RbGe3As3 (space group Pnma, orthorhombic) / r2SCAN+rVV10 / net magnetization 0.00 μB/atom
ZrPt4Ga6 (space group P-6m2) / r²SCAN / net magnetization 0.00 μB/atom
Ti3VN4 (space group Pm-3m, cubic) / r²SCAN / net magnetization 0.00 μB/atom
Ga7Ti8AsF48 (space group P-1, triclinic) / r2SCAN+U (remark: the magnetic order is undecided) / net magnetization 0.12 μB/atom
Ti3Rh2Cd3 (space group P-62m, hexagonal) / r²SCAN (remark: the magnetic order is undecided) / net magnetization 0.00 μB/atom
LaYTe3 (space group Fddd, orthorhombic) / HSE / net magnetization 0.00 μB/atom
Ca4As2S (space group I-42d, tetragonal) / HSE / net magnetization 0.00 μB/atom
Sr2GaO3Br (space group P4/nmm, tetragonal) / r²SCAN / net magnetization 0.00 μB/atom
Sc4Si2N (space group Pbam, orthorhombic) / r²SCAN / net magnetization 0.12 μB/atom
La4As2Br3 (space group P-3m1, trigonal) / optB86b-vdW / net magnetization 0.00 μB/atom
AgIn15As16 (space group I-43m, cubic) / r2SCAN+rVV10 / net magnetization 0.00 μB/atom
Ga2V3O8 (space group C2/c, monoclinic) / r2SCAN+U (remark: the magnetic order is undecided) / net magnetization 0.08 μB/atom